Crystal & Method & Remark & E$_{bind}$ at the most favourable binding site, free-atom reference, positive when bound [eV] & E$_{TS}$ − E$_{free}$ atom for penetration through the sheet [eV] & Most favourable site energy, adatom on the perfect sheet taken as zero [eV] & Relative energy of the pass-through transition state (zero: adatom on pristine sheet) [eV] \\
\hline
single Re atom on freestanding monolayer 1H-TaS$_{2}$ with an O_S substitutional defect in the upper face & r²SCAN+rVV10 on rev-vdW-DF2 geometries & this method missed its lab check; noisy, as this method makes the sheet falsely magnetic & 6.35 & -2.57 & -0.80 & 2.98 \\